DFT results

Q: What does rev-vdW-DF2 give for sub-surface interstitial Si below Ni(100) in its ferromagnetic state (1.8 Si atoms/nm², most stable site 2.15 to 4.3 Å deep) (remark: this method missed its lab check on pure metals; metastable, as a structure with a displaced host atom lies over 1 eV lower)?
A: The absorption energy (Si taken from solid Si, negative if exothermic) is 1.95 eV and the E_rel with respect to Si_ads is 3.20 eV.

Q: What does r²SCAN-D4/SMD//B3LYP-D4 with no outer waters give for the aqueous conversion of [Ce(C2H4NO2)(H2O)6]²⁺ (dodecahedral, doublet, ligand bound by 1 O on N and 1 carbonyl O, protonated at amide N) to [Ce(C2H4NO2)(H2O)7]²⁺ (capped square antiprismatic, doublet, ligand bound by 1 O on N and 1 carbonyl O, protonated at amide N) (balanced by liquid water; ligand, in any protonation state: acetohydroxamate) (remark: not checked against measurements; Ce's f orbital was held fixed, which can move it by several kJ/mol)?
A: The change in standard Gibbs free energy at 25 °C is -2.0 kJ mol⁻¹.

Q: What does r²SCAN on HSE06 geometries give for a substitutional Co dopant (Co_Ge) in germanium (at the measured lattice, charge -1, spin 1, about C3v symmetry, nucleus: Co with 4 Ge at 2.36 to 2.39 Å, part of the defect and with the most spin) (remark: sensitive to the k-mesh)?
A: The ∫(ρ↑ − ρ↓) dV over the atom's Voronoi cell is 1.894 electrons.

Q: What does DD-PBE0 on r²SCAN+rVV10 geometries give for the 8-formula-unit SrHfO3 perovskite supercell with 1 Zn substituted for Sr (stress-free, space group Pm) (remark: not checked against measurements)?
A: The calculated band gap E_g is 6.3 eV.

Task: estimate the DFT (PBEsol) result for the band of the antisymmetric Si-N stretch of N bonded to three Si (mixed with the skeletal bend at Si bonded to three C and N; the higher in wavenumber of 2 such; one mode per cell) at the reacting site after the step SiMe3(NMe2) → SiMe3* + NMe2* on Si3N4(0001) (β phase, clean surface) (1.5 nm² cell) (remark: not checked against measurements; the product may have lower forms).
Answer: integrated IR absorption intensity per cell, polarised along the surface normal 5.4 km/mol

Q: What does RPBE on r²SCAN geometries give for one impact of a neutral 5 eV F atom on Si(100)-(2×1), with one F on each dimer atom (incident along the normal, on a line that passes 1.31 Å from Si 2.5 Å below the top and 0.63 Å from Si 3.9 Å below the top, slab at 0 K) (remark: not checked against measurements; one trajectory, not a mean)?
A: The ΔE_lasting = E(relaxed slab with F) + E(whatever left it, at rest) − E(untouched slab) − E(free F) is -1.83 eV.

Task: estimate the rev-vdW-DF2 result for the reaction Rh(EtCp)(chd)* → Rh(cyclo[CH2CHCHCHCHCH])(EtCp)* + H* on Rh(111) precovered with 5.7 NH per nm² (1.57 nm² cell, chd: 1,3-cyclohexadiene) (remark: this method missed its lab check on clean surfaces' barriers).
Answer: activation energy from the adsorbed reactant 1.31 eV and transition-state energy relative to the gas-phase reactant 0.31 eV

Task: estimate the DFT (r2SCAN) result for a Zn atom (bonded to 4 O; 3.60 Å from the defect) at an O vacancy holding one H (charge +1; as H on metal; the missing O was bonded to 1 In and 3 Zn; nearest metals Zn at 2.0 Å, Zn at 2.2 Å, In at 2.6 Å, Zn at 2.7 Å and Zn at 3.2 Å) in amorphous In-Zn oxide (In:Zn = 1:5) (remark: such values missed their lab check; a learned potential made the glass).
Answer: QCC C_Q for Zn-67 17.7 MHz and quadrupolar asymmetry 0.67

Q: What does r²SCAN on r²SCAN+rVV10 geometries give for an F atom (bonded to Ti, and to Ir of the surface; F-Ti 2.08 Å, F-surface Ir 2.06 Å) of intact adsorbed TiF4 on p(2×2)-O/Ir(111) (0.25 ML, fcc hollow) (coverage 0.98 per nm²) (remark: partly dissociated, with a bond stretched by over 18%; a bond of the surface opens)?
A: The ground-state partial charge on F from Bader analysis is -0.66 e, the Q_Bader of F (final state, incl. core-hole charge) is -0.02 e and the adsorbate Bader electron gain in the core-hole state (overstates charge transfer) is 0.43.

Q: What does LAK with a full core hole on r²SCAN geometries give for an O atom (neighbours Ga at 1.89 Å (which has 4 O), In at 2.25 Å (5 O), In at 2.29 Å (5 O), In at 2.36 Å (5 O); 2.66 Å from the defect) at an O vacancy (charge +2; the missing O was bonded to 1 In, 1 Ga and 1 Zn; nearest metals In at 2.2 Å, Zn at 2.7 Å, Ga at 2.8 Å, Zn at 3.0 Å and Zn at 3.2 Å) in InGaZnO4 in a low-density amorphous state at 5.24 g/cm³ (1 eV broadening, energy scale calibrated to ZnO's measured peak) (remark: such values missed their lab check; a learned potential made the glass)?
A: The photon energy at which the O K-edge absorption cross section first reaches 0.25 Mb is 531.15 eV, the spectral centroid E_c of the oxygen K-edge absorption in the range 528 to 548 eV is 538.38 eV, the O K-edge XAS peak position (1st of 4 peaks) is 532.1 eV, the E_peak (O K-edge XAS, 2nd of 4 peaks) is 536.1 eV, the O K-edge XAS peak energy E_peak (3rd of 4) is 539.7 eV and the photon energy of the 4th of 4 absorption maxima at the oxygen K edge is 543.2 eV.

Q: What does DFT (PBEsol) give for the band of the bend of NH bonded to three Al (the lower in wavenumber of 2 such; one mode per cell) at the reacting site after the step O-H* + HfCl4 → O-HfCl3* + HCl on (OH + H)/AlN(10-10) at full coverage (one OH atop each surface Al, one H atop each surface N) (0.9 nm² cell) (remark: the product may have lower forms)?
A: The band position (harmonic approximation) is 926 cm^-1.

Q: What does DFT (r2SCAN) give for an In atom (bonded to 5 O; to 4 O without the defect; 2.05 Å from the defect) at an O vacancy holding one H (charge +1; as H on metal; the missing O was bonded to 1 In and 2 Ga; nearest metals Ga at 2.0 Å, In at 2.1 Å, Ga at 2.2 Å, Ga at 3.1 Å and In at 3.6 Å) in amorphous phase of In-Ga-Zn-O with 1:4:1 cation stoichiometry (remark: not checked against measurements; a learned potential made the glass; without the cell's charged background, about 0.2 eV higher per unit of positive charge; with the core hole its sign may differ)?
A: The In 1s binding energy shift in the initial-state approximation, relative to the In mean in the pristine film is -0.05 eV and the initial-state indium 1s core-electron binding energy minus that of the same atom without the defect is -0.20 eV.